Calculated properties

| Formula | Space group | System | Theory | Result |
|---|---|---|---|---|
| (110) Y<sub>2</sub>IrIn surface | P4/mmm, tetragonal | d<sub>slab</sub> = 12.1 Å | r²SCAN | specific surface energy 1.1 J m⁻² |
| Zr4CuC2N | R-3m | (11-20) surface, 4.9 Å film | HISS | near-Fermi-level density of states (DOS, window half-width ≈ 0.2 eV) 0.340 states/eV per atom |